## amorphous indium zinc oxide with an atomic In:Zn ratio of 2:1, In atom (bonded to 6 O; 2.80 Å from the defect) at interstitial H (charge +1; as a hydroxyl; nearest metals Zn at 2.4 Å, In at 2.6 Å, In at 2.8 Å, In at 2.8 Å and In at 3.4 Å)
r2SCAN meta-GGA results
remark: not checked against measurements; a learned potential made the glass; includes a lasting rearrangement of the glass; without the cell's charged background, about 0.2 eV higher per unit of positive charge; with the core hole its sign may differ
In 1s binding energy shift in the initial-state approximation, relative to the In mean in the pristine film: -0.09 eV
initial-state indium 1s core-electron binding energy minus that of the same atom without the defect: -0.30 eV

## Ru on Mo sites at the (211) twin boundary in C11b MoSi2, one solute atom per 0.85 nm²
GGA-PBEsol results
remark: not checked against measurements
change in Griffith work of interfacial separation per solute atom (Rice-Wang, negative if embrittling), solute at the energetically preferred site on either fracture surface: -1.04 eV

## SiH3N(CH3)2 adsorbed on a silicon-terminated NbSi2(10-12) slab precovered with 9.1 chlorine atoms per nm², 1.53 nm² cell
r2SCAN+rVV10//rev-vdW-DF2 results
remark: the layer has a lower arrangement that the search missed; the search may have missed a lower arrangement of the layer; may include a further rebuilding of the surface; a rough estimate, and no saddle; the path's top lies elsewhere
energy barrier for the molecule to penetrate the adlayer, relative to the gas phase: 0.38 eV

## clean (0001)-oriented surface of La2O3 in the hexagonal phase, reaction La(tfac)2* + Htfac(g) → La(tfac)3* + H* (on O) (tfac = trifluoroacetylacetonate) at a top La atom (originally bonded to 6 O), 1.20 nm² cell
RPBE//r2SCAN+rVV10 results
remark: not checked against measurements; crowded by its periodic images
ΔE of ligand uptake: 0.31 eV